Calculated properties

| crystal | space group | system | functional | result |
|---|---|---|---|---|
| tetragonal BaIrSn2Ge | I4mm | - | r²SCAN | Ir quadrupolar coupling constant CQ (absolute value) 35.0 MHz; highest Ir NQR frequency 17.5 MHz |
| orthorhombic LiMnPu2O8 | Cmmm | - | r²SCAN | magnetic moment 0.67 μ_B/atom |
| hexagonal La3Rh2IrSn3 | P-62m | - | r²SCAN | EFG Vzz (Ir) -1.30 ×10²¹ V/m²; asymmetry parameter of the electric field gradient at Ir 0.00; Ir quadrupolar coupling constant CQ (absolute value) 25.6 MHz; highest Ir NQR frequency 12.8 MHz |
| orthorhombic ZrAu2Zn | Pmmn | - | r²SCAN | EFG Vzz (Au) 2.33 ×10²¹ V/m²; asymmetry parameter of the electric field gradient at Au 0.28 |
| Hf4Fe3Ir | Pmmm | - | r2SCAN + spin-orbit coupling | mL(Ir) with the spin axis along [0 1 0.60] 0.020 Bohr magnetons; orbital moment per Ir atom (M ∥ a) 0.015 Bohr magnetons |
| Rb6Au2S | Pnnm | 197Au Mössbauer spectrum | r²SCAN | electric quadrupole splitting at the gold nucleus 0.23 mm/s; EFG Vzz (Au) 2.04 ×10²¹ V/m²; asymmetry parameter of the electric field gradient at Au 0.53 |
| monoclinic K2Pu2HfSe6 | C2/m | - | r2SCAN+rVV10 | magnetic moment 0.00 μ_B/atom |
| anti-K2NiF4-type Ca4Bi2O | - | bismuth-on-oxygen antisite | r2SCAN+rVV10 with HSE06 band edges | (0/1-) CTL above the VBM 0.89 eV; (0/1-) CTL below the CBM 0.54 eV |